Computed values

HSE12s predicts that ScPd3 (Pm-3m) (on the lattice of CmPd3) has a density of states within about 0.4 eV of the Fermi level of 0.332 states/eV per atom.
vdW-DF2 predicts that Cu2CrSiSe4 (Pmn21) (+3.6% biaxial strain in the (100) plane, other dimensions held) has a density of states within about 0.4 eV of the Fermi level of 0.406 states/eV per atom, a spin polarisation near the Fermi level of 96.52 % and a largest spin moment on one atom of 3.643 μB.
PBEsol gives Zr₄TiVN₆ (Amm2, No. 38) a density of states within about 0.4 eV of the Fermi level of 0.390 states/eV per atom.
PBEsol predicts that Ti3NbAl8 (Cm) (+1% uniaxial strain along [010]) has a density of states within about 0.4 eV of the Fermi level of 0.451 states/eV per atom, an energy relative to the unstrained cell of 0.713 meV/atom and a uniaxial stress, positive in tension of 1.640 GPa.
MVS predicts that HfZr3STe7 (P3m1) (-0.8% biaxial strain in the (0001) plane) has a density of states within about 0.4 eV of the Fermi level of 0.204 states/eV per atom.
PBEsol predicts that palladium(II) fluoride (Pa3̄, No. 205) has a density of states within about 0.4 eV of the Fermi level of 0.717 states/eV per atom.
r2SCAN predicts that Y₃Pd₂Mg₇ (R3̄m, No. 166) has a density of states within about 0.4 eV of the Fermi level of 0.789 states/eV per atom.
PBEsol predicts that Sc₄Hf₂TlIn (P4/mmm, No. 123) (+1.5% (001) biaxial strain) has a density of states within about 0.4 eV of the Fermi level of 1.005 states/eV per atom, an energy relative to the unstrained cell of 2.623 meV/atom and a mean in-plane stress, positive in tension of 1.067 GPa.
HSE06 predicts that InAl3As4 (Cmmm) has a density of states within about 0.4 eV of the Fermi level of 0.335 states/eV per atom.
revTPSS gives HfMo₂Si₃C₆ (P3m1, No. 156) a density of states within about 0.4 eV of the Fermi level of 0.310 states/eV per atom.
SG4 predicts that Mo₄CrSi₃ (I4/mcm, No. 140) has a density of states within about 0.4 eV of the Fermi level of 0.695 states/eV per atom.
HISS gives CrIr₃ (Cmcm, No. 63) (remark: doubtful: a missing or small moment may come from starting with too little spin, or none) a density of states within about 0.4 eV of the Fermi level of 0.619 states/eV per atom.
PBEsol gives V2Ta3Si4 (P21/c) a density of states within about 0.4 eV of the Fermi level of 0.645 states/eV per atom.
r2SCAN gives NbMoW₂Ru₄Co₈ (I4mm, No. 107) a density of states within about 0.4 eV of the Fermi level of 0.785 states/eV per atom.
r2SCAN+D3(BJ)-ATM gives niobium ditelluride (P6̄m2, No. 187) a density of states within about 0.4 eV of the Fermi level of 0.747 states/eV per atom.
r2SCAN gives Ba₆Re₂N₆O (R3̄, No. 148) (-0.8% (0001) biaxial strain) (remark: doubtful: the run may have ended in a false, metastable or unconverged electronic or spin state) a density of states within about 0.4 eV of the Fermi level of 0.532 states/eV per atom and a largest spin moment on one atom of 0.000 μB.
LDA gives Hf₃TiC₂S₂ (P6̄m2, No. 187) a density of states within about 0.4 eV of the Fermi level of 0.236 states/eV per atom.
r2SCAN gives W₂CoIr (Pmma, No. 51) (-0.75% (010) biaxial strain) a density of states within about 0.4 eV of the Fermi level of 0.733 states/eV per atom, an energy relative to the unstrained cell of 3.366 meV/atom and a mean in-plane stress, positive in tension of -4.989 GPa.
MS0 predicts that Mn₃Se₄ (P6₃/m, No. 176) ((0001)-layered antiferromagnetic order) has a density of states within about 0.4 eV of the Fermi level of 0.451 states/eV per atom and a largest spin moment on one atom of 4.035 μB.
PBEsol predicts that Hf₆ZnAl₅ (Cmmm, No. 65) has a density of states within about 0.4 eV of the Fermi level of 0.738 states/eV per atom.
HSE06 gives Fe5Ni7 (Cmmm) a density of states within about 0.4 eV of the Fermi level of 0.307 states/eV per atom, a spin polarisation near the Fermi level of -31.35 % and a largest spin moment on one atom of 3.332 μB.
MS1 gives ScMn₂B₆ (Immm, No. 71) (NSP calculation) a density of states within about 0.4 eV of the Fermi level of 0.457 states/eV per atom.
PBEsol gives vanadium monosulfide (P6₃mc, No. 186) (two-up, two-down spin sequence) a density of states within about 0.4 eV of the Fermi level of 0.956 states/eV per atom, a largest spin moment on one atom of 1.945 μB and an energy relative to the parallel start of 0.844 meV per V atom.
SCAN+rVV10 gives Mo₂Si₃ (P4̄c2, No. 116) a density of states within about 0.4 eV of the Fermi level of 0.546 states/eV per atom.